DFT results

According to PBEsol, Cd substituting for Sb (4-fold site) in LaCu2Sb2 (Cmme) (1 in 12) has a mean density of states in a window of roughly ±0.4 eV centred on EF of 0.289 states/eV per atom.
According to rVV10, a neutral Te vacancy (next to 3 Ta) in HfTaS2Te2 (P3m1) (24-atom cell) has a mean density of states in a window of roughly ±0.4 eV centred on EF of 0.415 states/eV per atom.
According to BEEF-vdW, a gold-for-copper substitution in Y₅CuTe₄ (yttrium copper telluride) (I4/m) (1-in-4 replacement) has a mean density of states in a window of roughly ±0.4 eV centred on EF of 0.585 states/eV per atom.
According to SOGGA, V₂Ta₂GeSi (P4mm) has a mean density of states in a window of roughly ±0.4 eV centred on EF of 0.574 states/eV per atom.